vdW-DF-cx run on AlSiTe3 (space group P-31m) finished: calculated smallest direct gap = 1.13 eV
hybrid DFT (HSE06) run on Zn2TaN3 (space group Cmc21) finished: calculated smallest direct gap = 3.55 eV